Calculated properties

Si(100)-(2×1):F with one F per dimer atom, etch step F2(g) → F (on a further Si and a further Si) + F (on the site's neighbour Si), with the surface's Si-Si parted (the first reaction of F2 near the C-Si back bond of (*Si)2(*SiF)CF; C in place of the reacting Si atom), A_cell = 1.18 nm² / transition-state theory on rev-vdW-DF2//r²SCAN+rVV10 (remark: r2SCAN+rVV10 missed its lab check on barriers; another bond may react more easily) / log10 of the rate of crossing the barrier in s⁻¹ (from the gas at 1 Torr, per free site, 25 °C): 3.7 / log10 of the rate of crossing the barrier in s⁻¹ (from the gas at 1 Torr, per free site, 250 °C): 3.5 / log10 of the rate of crossing the barrier in s⁻¹ (from the gas at 1 Torr, per free site, 600 °C): 3.5